Simulation summary

Q: What does LDA give for Os7Re (P-6m2)?
A: The density of states within about 0.4 eV of the Fermi level is 0.548 states/eV per atom and the energy of mixing from Re and Os in the P63/mmc structure is -42.77 meV/atom.

Task: estimate the PBEsol result for Ga4Ni3CoGe4 (I-42m) (-3.6% uniaxial deformation along [110]).
Answer: density of states within about 0.4 eV of the Fermi level 0.481 states/eV per atom, energy relative to the unstrained cell 9.311 meV/atom and uniaxial stress, positive in tension -5.696 GPa

Task: estimate the HSE06 result for EuGe2-type CaSi2 (P-3m1).
Answer: density of states within about 0.4 eV of the Fermi level 0.135 states/eV per atom

Task: estimate the vdW-DF-C09 result for Pb2Zn3SiP6 (C2).
Answer: density of states within about 0.4 eV of the Fermi level 0.085 states/eV per atom

Task: estimate the BEEF-vdW result for InGa2N2Sb (Imm2).
Answer: density of states within about 0.4 eV of the Fermi level 0.215 states/eV per atom

Task: estimate the PBEsol result for RhCoNb10 (C2/m) (biaxial ε∥ = +1.5%, (100) plane).
Answer: density of states within about 0.4 eV of the Fermi level 0.947 states/eV per atom, energy relative to the unstrained cell 6.254 meV/atom and mean in-plane stress, positive in tension 4.031 GPa

Task: estimate the HSE06 result for 9R-RuBaO3 (+1.8% shear deformation between [1-100] and [11-20]).
Answer: density of states within about 0.4 eV of the Fermi level 0.355 states/eV per atom, energy relative to the unstrained cell 0.717 meV/atom and shear stress 0.920 GPa

Q: What does HSE06 give for TiZr2 (I4/mmm)?
A: The density of states within about 0.4 eV of the Fermi level is 1.330 states/eV per atom.

Task: estimate the PBEsol result for Lu3HfPd4 (Cm).
Answer: density of states within about 0.4 eV of the Fermi level 0.574 states/eV per atom and energy of mixing from LuPd and HfPd in the Cmcm structure 10.90 meV/atom

Task: estimate the rev-vdW-DF2 result for MoAs (P-6m2).
Answer: density of states within about 0.4 eV of the Fermi level 0.482 states/eV per atom

Task: estimate the r2SCAN+SOC result for TiWC2 (P31m).
Answer: density of states within about 0.4 eV of the Fermi level 0.409 states/eV per atom

Task: estimate the r2SCAN+rVV10 result for Nb4Rh4Sn3Sb (P-43m) (on the lattice of Nb4Rh4Bi3Sb).
Answer: density of states within about 0.4 eV of the Fermi level 0.945 states/eV per atom